First-principles data

- (10-12) grain boundary in ruthenium with oxygen occupying interstitial position 1: r²SCAN (CP2K, on a learned potential's structure) specific resistance 0.724 fΩ m²
- a Σ19(331) grain boundary in Ir with P in hole 1: LDA (SIESTA, unrelaxed, minimal basis) specific resistance 0.4441 fΩ m²
- Σ17(530) Cu grain boundary doped interstitially with S at position 1: r²SCAN (CP2K, on a learned potential's structure) specific resistance 0.4947 fΩ m²
- Cu Σ11(113) with C_i at GB site 1 and C_Cu at the loose GB site (cell ×3): LDA (SIESTA, on a learned potential's structure, single-ζ) specific resistance 0.6108 fΩ m²